[MACE-MPA-0 (machine-learned potential)] tetragonal Y2ScCu3(101) [P4/mmm], 12.7 Å thick: surface energy = 1.29 J/m²
[DFT-r2SCAN] Pd2NiGe4 [R-3m], (11-20) surface, 7.7 Å film: work function = 4.68 eV
[vdW-DF] monoclinic LiSr2Fe2N3 [C2/c], neutral N vacancy (V_N) (3-fold site), simulation box of 32 atoms: density of states within about 0.4 eV of the Fermi level = 0.400 states/eV per atom, spin polarisation near the Fermi level = 2.43 %, net spin moment of the cell = 0.371 μB, largest spin moment on one atom = 1.870 μB
[SevenNet-l3i5 (machine-learned potential)] tetragonal TiNbMoZn(110) [P4mm], 9.2 Å thick: surface energy = 1.67 J/m²
[r2SCAN+D3(BJ)-ATM] InN [F-43m], Cl substituting for N, 1 in 16 (remark: doubtful): substitution energy = 0.58 eV
[DFT-PBEsol] trigonal Nb2WAlC2 [P3m1], neutral Nb vacancy (V_Nb) (site 4 of 4), simulation box of 48 atoms: density of states within about 0.4 eV of the Fermi level = 0.394 states/eV per atom
[PBEsol+SOC] orthorhombic CuSiO3 [Pmma], Se-on-Cu substitution (Se_Cu), 1-in-8 replacement (remark: not the ground state): net spin moment of the cell = 6.986 μB, largest spin moment on one atom = 0.645 μB, largest orbital moment on one atom, in size = 0.038 μB
[DFT-r2SCAN] monoclinic CaH4SeO6 [C2/c], S-on-O substitution (S_O) (next to 2 H and 1 Se), 1-in-12 replacement (remark: doubtful: two programs disagree under PBEsol): mean distance from the doped site to its 3 nearest neighbours = 2.331 Å
[rMS-RPBEl] orthorhombic V6MoWMn8 [Fmmm]: density of states within about 0.4 eV of the Fermi level = 0.620 states/eV per atom
[DFT-HSE06] trigonal Cu2Al(10-10) [P-3m1], 3.6 Å thick: density of states within about 0.2 eV of the Fermi level = 0.363 states/eV per atom
[DFT-r2SCAN] rhombohedral Sr4Te3 [R-3m], neutral Sr vacancy (V_Sr) (6-fold site), supercell size: 28 atoms, chemical potential limit: Sr-rich: formation energy = 2.91 eV
[DFT-HSE06] monoclinic Ga2V2O7(110) [C2/m], 14.6 Å thick (remark: doubtful: the cells may be in different spin or electronic states, so their differences needn't come from the stated change): electron affinity = 4.62 eV